Computed values

rock-salt hafnium nitride by linear response in PBEsol => λe-ph 0.71
LiCuZrI6 (P3, #143) by r²SCAN+D4 => V/N 35.3 Å^3/atom
Sr2NiZrO6 (I4/m, #87) by r²SCAN => magnetic moment per atom 0.00 Bohr magnetons per atom
MgGe2Se2 (P-3m1, #164), start: r²SCAN by G0W0 from r²SCAN => smallest direct quasiparticle gap from G0W0 on top of r2SCAN 0.70 eV, energy of the minimum direct gap above Eg in r²SCAN-based G₀W₀ 0.00 eV
Lu3SbO6 (R3, #146) by r²SCAN+rVV10 => magnetic moment per atom 0.00 Bohr magnetons per atom
pyrite-type cadmium peroxide by r²SCAN => hole effective mass in the heaviest direction 1.24 m_e, separation ΔE between the top valence band and the next lower band at the hole band edge 0.00 eV, closest approach in energy of the next band to the lowest conduction band in the vicinity of the CBM 1.11 eV, minimum energy spacing between the highest and second-highest valence bands near the band edge 0.00 eV, energy of the lowest opposite-spin conduction state above the conduction band minimum 0.00 eV, energy separation between the VBM and the opposite-spin valence band edge 0.00 eV
Nb2PTe2 (R-3m, #166), wavelength: 633, thickness: 10 by r²SCAN+rVV10 => lowest principal plasma energy 0.66 eV, reflectivity at 633 nm 46 %, plasmonic figure of merit −ε′/ε″ at 633 nm 0.00, CIE 1976 lightness (L*) 76, a* (+ red, − green) -3, b* value 4
Sr2HfZrO6 (P21/c) by HSE06 => magnetic moment per atom 0.00 Bohr magnetons per atom
RbNaAsH (P3m1) by r²SCAN+rVV10 => D_calc 2.96 g/cm³, energy above the convex hull of competing phases 2 meV atom⁻¹, atomisation energy per atom 2.29 eV per atom
Dy5S7 (C2/m, #12) by r²SCAN, for the best-conducting or the mean polarisation => energy of the lowest-lying plasmon mode for the most conducting or the mean polarization 1.26 eV
Cs2Nb3Sn5I (P-6m2) by r²SCAN => formation energy per atom -0.39 eV per atom
Li2GeSiO5 (Cm, #8) by HSE06 => theoretical bandgap 5.46 eV